Calculated properties

WC run on LaAgSbF (P4/nmm) finished: density of states within about 0.2 eV of the Fermi level = 0.038 states/eV per atom
r²SCAN run on monoclinic Mg2 N3 Sb1 (No. 15) finished: lattice constant a = 9.679 Å, lattice constant b = 6.285 Å, lattice constant c = 5.727 Å, density = 4.644 g/cm³, mean distance to the nearest neighbour = 2.027 Å, β of the conventional cell = 119.3 °